## monoclinic ordered WS₁.₂₅Se₀.₇₅ (Pm, monoclinic), ordering with Pm symmetry, 54% of pairs unlike
GFN1-xTB (tight binding) results
E − E(Pm order, 25% unlike pairs): -3.135 meV/atom